## TiSeTe, ultrathin sheet
r2SCAN+D3(BJ)-ATM results
remark: doubtful
work function Φ: 4.93 eV

## HfSnSe2Te2, ultrathin sheet, in-plane strain: +1.2%, biaxial
PBE results
work function Φ: 5.58 eV

## NiSnO2Cl2, sheet
LDA results
remark: doubtful
work function Φ: 4.69 eV

## VPBr, ultrathin sheet, in-plane strain: -1%, biaxial
PBEsol results
remark: doubtful
work function Φ: 4.09 eV

## NbSe2, ultrathin sheet, +2% uniaxial strain along the shortest lattice vector, other dimensions fixed
PBE results
work function Φ: 5.57 eV

## TiSSe, ultrathin sheet, constrained to the ReSSe lattice
PBE results
remark: doubtful
work function Φ: 5.07 eV

## GeSc2Se2Te2, ultrathin sheet, in-plane strain: +1%, biaxial
rev-vdW-DF2 results
remark: doubtful
work function Φ: 5.27 eV

## FeI2, sheet, +2% biaxial strain in its plane
HSE06 results
remark: not the ground state; doubtful: this k-mesh is coarse for a metal
work function Φ: 5.32 eV

## ordered Sn0.5Ge0.5Sb2Te4, ultrathin sheet
PBEsol+D3(BJ)+SOC results
remark: doubtful
work function Φ: 5.08 eV

## ZrMoSe2Te2, ultrathin sheet, constrained to the ZrVSe2Te2 lattice
PBE results
remark: doubtful
work function Φ: 4.64 eV

## TaSe2, ultrathin sheet, in-plane strain: +2.4%, biaxial
PBE+SOC results
work function Φ: 5.45 eV

## TiSnS4, ultrathin sheet, uniaxial strain εxx = -1.5%, x ∥ shortest lattice vector
PBEsol results
work function Φ: 6.30 eV